DFT results

compound & space group & method & E_f [eV atom⁻¹] & lab value \\
\hline
CsMnCrBr₆ & #194 & r²SCAN & -1.2 & - \\
Ti₆O₁₁ & #12 & r²SCAN & -3.2 & Ti6O11 (P-1): formation enthalpy -3.1996 eV/atom (298 K) \\
MgIr₃ & #194 & GGA-PBE & 0.0 & - \\
MgAl2O(BO3)2 & P-31c & HSE & -2.9 & - \\
Na₅Fe₃O₈ & #1 & r2SCAN+U & -1.6 & - \\
Sr3CaSb2O9 & P-3m1 & r2SCANh & -2.5 & - \\
LiSr₂ReO₆ & #87 & r²SCAN & -2.6 & - \\
Pb3GeO5 & P21 & GGA-PBE & -1.3 & - \\
Ca3Al2Te2O12 & P1 & r²SCAN & -2.4 & - \\
InCrF₆ & #148 & r2SCAN+U & -2.9 & - \\
LiBeBO₃ & #9 & r²SCAN & -2.7 & - \\
CaNiC₂ & #1 & GGA-PBE & -0.2 & - \\